Calculations on the band of the rock of CH3 bonded to C (mixed with the C-C stretch of CH3 bonded to C; rock of CH3 bonded to N; the 4th highest in wavenumber of 4 such; 2 modes per cell) at the reacting site after the step Si-H* + Hf(NEtMe)4 → Si-Hf(NEtMe)3* + HNEtMe on H-terminated Si(100)-(2×1) (one H per dimer atom) (simulation cell of 1.2 nm²) with r2SCAN+rVV10 (remark: the product may have lower forms) yield an assigned motion's contribution to the vibrational band of 22 %.

With r2SCAN+rVV10, we obtain for the band of the Al-O stretch of OH bonded to two Al (mixed with the bend of OH bonded to two Al; motion of the slab's own bonds; 5 modes per cell) at the reacting site before the step O-H* + O-HfCl3* → (O)2HfCl2* + HCl (earlier: HfCl4 binds at O-H and loses Cl as HCl) on surface-hydroxylated α-Al2O3(0001) with bridge-bonded OH at an areal density of 15.3 nm⁻² (simulation cell of 1.4 nm²) (remark: less sure, as it couples to atoms that were held) an assigned motion's contribution to the vibrational band of 46 %.

With r2SCAN+rVV10, we obtain for the band of the bend of OH bonded to Si (mixed with the Si-O stretch of OH bonded to Si; the 3rd highest in wavenumber of 4 such; 2 modes per cell) on amorphous SiO2 surface with 4.1 OH groups per nm² (simulation cell of 1.5 nm²) (remark: one small patch, and a learned potential made the glass) an assigned motion's contribution to the vibrational band of 49 %.

Calculations on the band of the symmetric Si-N stretch of NH bonded to two Si (mixed with the rock of CH3 bonded to Si; symmetric Si-C stretch of CH3 bonded to Si; one mode per cell) at the reacting site after the step N-H* + SiMe2(NMe2)2 → N-SiMe2(NMe2)* + HNMe2 on β-Si3N4(0001) functionalized with NH2 at 6.0/nm² and NH at 6.0/nm² (simulation cell of 1.5 nm²) with r2SCAN+rVV10 (remark: the product may have lower forms; less sure, as it couples to atoms that were held) yield an assigned motion's contribution to the vibrational band of 23 %.